DFT results

(30-32)[1-210] symmetrical tilt boundary in hexagonal close-packed zirconium | DFT (r2SCAN) (remark: this method missed its lab check; a lower structure may exist; may depend on the cell's size) | grain-boundary energy γGB: 0.545 J/m² | Vxs/A: -0.01 Å